Compound; Symmetry; Case; Functional; Remark; Result
ordered Hf0.5Ti0.5N; R-3m; -; r2SCAN, harmonic; -; "maximum phonon energy ħω_max (r²SCAN) 562 cm^-1; softest cell-doubling zone-boundary phonon in r2SCAN (imaginary frequencies given as negative) 93 cm^-1; first phonon band gap edge ratio from r2SCAN (upper/lower, 1 when there is no gap) 1.7; volumetric heat capacity at 298 K in the harmonic approximation (r2SCAN) 3.01 MJ/(m³·K)"
triclinic WO3; -; -; r2SCAN meta-GGA; without LO-TO splitting; ω_max(Γ) 1075 cm^-1
Ga2O2NCl5(1-10) slab; P-1; -; r2SCAN+rVV10; -; surface formation energy 0.13 J/m²
Cd2TeS; I-42d; temperature: 300; Boltzmann equation in the hybrid HSE06; -; "directionally averaged HSE06 κ_L at 300 K 5.4 W m-1 K-1; lowest principal lattice thermal conductivity (LTC) at 300 K from an HSE06 phonon BTE calculation 5.35 W m-1 K-1; κ_L anisotropy (max/min) at 300 K from the HSE06 phonon BTE 1.00; HSE06 mean relative line width of the phonon modes at 300 K from the Peierls-Boltzmann equation 1.32 %; coherence fraction κ_C/κ_L at 300 K (HSE06, BTE) 1.64 %"
Cs7Cu7O12(O2)2; C2/m; -; Slack's formula on r2SCAN+U's elastic constants; -; lattice thermal conductivity at 300 K from the Slack model 0.1 W m-1 K-1
GaIrSe3; Pnma; -; r2SCAN+rVV10; -; energy relative to competing phases 24 meV per atom
ordered Ga0.2Al0.8; I4/m; -; r2SCAN meta-GGA; -; magnetization M 0.00 μ_B/atom
NO3MoF5; Cm; -; r2SCAN+rVV10; -; formation energy from the elements -1.82 eV/atom
Zr2MgB4C; R-3m; -; r2SCAN meta-GGA; -; ρ(300 K) 18.1 uOhm cm
tetragonal SiS2(110) slab; I-42d; -; r2SCAN+rVV10; -; valence band maximum below the vacuum level 7.00 eV
NbTaScCaO3N3; R3; -; HSE06 hybrid DFT; -; "calculated min. direct gap 3.71 eV; bandgap calculated with spin–orbit coupling (SOC) 3.51 eV; calculated density 6.17 g/cm^3; energy relative to competing phases 114 meV per atom"
ordered Mg0.5Zn0.5S; P-4m2; temperature: 300; r2SCAN+rVV10; -; "lattice thermal conductivity along the most conductive direction at 300 K (BTE, r2SCAN) 19.04 W m-1 K-1; mean κ_lat at 300 K with no phonon–isotope scattering (r2SCAN phonon BTE) 18.76 W m-1 K-1; 4-phonon to total scattering rate ratio for heat-carrying modes (phonon BTE, r2SCAN, 300 K) 9.7 %; phonon mean-free-path at a normalised accumulated thermal conductivity of 0.5 at 300 K (Peierls–Boltzmann equation, r²SCAN) 106.2 nm; κ_L along a at 300 K (BTE, r2SCAN) 19.04 W m-1 K-1; b-axis lattice thermal conductivity at 300 K from the Boltzmann transport equation with r2SCAN 19.04 W m-1 K-1"
CdZnInSbTe2; Cc; -; r2SCAN+rVV10; -; "calculated density 5.71 g/cm^3; energy relative to competing phases 34 meV per atom; atomisation energy per atom 2.63 eV/atom"
barium magnesium tantalum oxide Ba2MgTaO6; Fm-3m; (211) surface plane; r2SCAN+rVV10; -; surface formation energy 1.21 J/m²
copper palladium oxide Cu2PdO3; Cccm; temperature: 300; Boltzmann equation in r2SCAN+U; without scattering by spins; "isotropically averaged lattice contribution to the thermal conductivity at 300 K (DFT+U, r2SCAN functional) 51.2 W m-1 K-1; smallest principal value of the lattice thermal conductivity tensor at 300 K from the Boltzmann transport equation with r²SCAN+U 44.56 W m-1 K-1; ratio of maximum to minimum directional lattice thermal conductivity at 300 K from the Boltzmann transport equation with r2SCAN+U 1.33"
Pd3Pt5Se8; P2/m; -; HSE06 hybrid DFT; -; "calculated min. direct gap 0.88 eV; bandgap calculated with spin–orbit coupling (SOC) 0.63 eV; calculated density 10.12 g/cm^3; energy relative to competing phases 11 meV per atom"
ScSe; P63/mmc; -; r2SCAN meta-GGA; -; "calculated density 5.04 g/cm^3; energy relative to competing phases -49 meV per atom; Fermi-level density of states 0.44 per eV per atom"
NiMn4N5; I4/mmm; -; r2SCAN meta-GGA; -; calculated E_gap 0.00 eV
FeCoSi4; Cmce; double counting: fixed, bands: r2scan, kelvin: 600; r2SCAN+DMFT at 600 K with a fixed double counting, paramagnetic, with an assumed rate for phonons; with mostly assumed scattering; "electrical resistivity at 600 K from dynamical mean-field theory 126 uOhm cm; DMFT Seebeck coefficient at 600 K -42 μV/K"
SiTeS; P2_1/c; -; HSE06 hybrid DFT; -; calculated min. direct gap 2.59 eV
molybdenum telluride MoTe2; R-3m; temperature: 600, bands: hse06, carriers: electrons, doping: 19; strained cells' levels (r2SCAN, without spin-orbit coupling); -; deformation potential constant E_1 for electrons 1.7 eV
zirconium silicide Zr2Si; I4/mcm; spin-orbit: if heavy; r2SCAN meta-GGA; -; "phonon-limited resistivity along the most conductive direction at 300 K 12.04 uOhm cm; resistivity anisotropy ρ_max/ρ_min 2.61; electrical resistivity due to phonon scattering at 77 K in the Ziman approximation, using r2SCAN with any correction for spin-orbit interaction 2.44 uOhm cm; r2SCAN phonon-limited temperature coefficient of resistivity α at 300 K with any correction for spin-orbit coupling 0.380 % per K; electron Drude lifetime τ_D at T = 300 K from r2SCAN, with spin–orbit correction if any 19.1 fs; Drude plasma frequency from r2SCAN, SOC-corrected where applicable 3.54 eV"
Sc2HfN3; Immm; -; r2SCAN meta-GGA; -; magnetization M 0.00 μ_B/atom
cesium niobium bismuth antimonide Cs7NbBi2Sb2; Pmn2_1; -; r2SCAN+rVV10; -; average volume per atom 47.3 Å^3/atom